First-principles data

Ba2Ni2ClF7 (P21/m, no. 11), at a temperature of 300 K | r2SCAN+U | median mean free path of heat carriers: 15 nm | median group velocity of heat-carrying phonons: 2.2 km/s | median τph (heat carriers): 6.2 ps
Ba4HfS6 (R-3c, no. 167), at a temperature of 300 K | r2SCAN+rVV10 | median mean free path of heat carriers: 36 nm | median group velocity of heat-carrying phonons: 2.2 km/s | median τph (heat carriers): 13 ps
GdGaGe2O7 (P21/c), at 600 K | r2SCAN | median mean free path of heat carriers: 21 nm | median group velocity of heat-carrying phonons: 2.9 km/s | median τph (heat carriers): 5.1 ps
Zn2GaSbO6 (R3), at 600 K | r2SCAN | median mean free path of heat carriers: 24 nm | median group velocity of heat-carrying phonons: 3.4 km/s | median τph (heat carriers): 5.5 ps